First-principles data

| Crystal | System | Theory | Remark | Infrared intensity (per cell, field normal to the surface) [km/mol] |
|---|---|---|---|---|
| Si(001)-2×1 with all other surface sites capped by H | band of the scissor of SiH2 bonded to two Si (one mode per cell) at the reacting site before the step Cl* + H* → HCl(g) (with one atom from each of two neighbouring top atoms that aren't dimerised (SiH-Cl and SiH-H); each site atom also has an outer H), 2.4 nm² cell | rev-vdW-DF2 | not checked against measurements | 15 |
| amorphous SiO2 with 4.1 OH/nm² | band of the Si-O stretch of OH bonded to Si (mixed with the motion of the slab's own bonds; bend of OH bonded to Si; the higher in wavenumber of 2 such; one mode per cell) at the reacting site after the step O-H* + O-SiH3* → (O)2SiH2* + H2 (earlier: SiH3(NiPr2) binds at O-H and loses NiPr2 as HNiPr2), 1.5 nm² cell | r²SCAN+rVV10 | not checked against measurements; one small patch, and a learned potential made the glass; the product may have lower forms | 0.3 |
| bare monoclinic HfO2 (-111) slab | band of the Hf-Cl stretch of Cl bonded to Hf (one mode per cell) at the reacting site after the step HfCl4 → HfCl3* + Cl*, 1.3 nm² cell | PBEsol | not checked against measurements; the product may have lower forms | 31 |
| (10-10) face of AlN whose topmost Al atoms each carry one NH2 and whose topmost N atoms each carry one H | band of the wag of NH2 bonded to Al (one mode per cell) at the reacting site after the step N-H* + Hf(NMe2)4 → N-Hf(NMe2)3* + HNMe2, 0.9 nm² cell | r²SCAN+rVV10 | not checked against measurements; noisy force constants; the product may have lower forms; less sure, as it couples to atoms that were held | 1.1 |